First-principles data

At the HSE12 level, monoclinic Cd4Cu2La3 [C2/m, No. 12] shows a volume of 25 Å³ per atom. According to HSE06+D3, monoclinic C4H3As3 [Pc, No. 7] has a ρ_calc of 2.528 g/cm3, an average nearest-neighbor distance of 1.358 Å, a unit-cell parameter a of 5.740 Å, a b of 4.447 Å, a unit-cell parameter c of 14.26 Å and a lattice parameter β (conventional cell) of 95.23 degrees.